| Formula | Symmetry | Method | Bulk modulus B_0 [GPa] |
|---|---|---|---|
| orthorhombic W2Cu | Fmmm, orthorhombic | DFT-r2SCAN | 256 |
| trigonal In6PAs4Sb | P3m1, trigonal | PET-OMat-S (machine-learned potential) | 46 |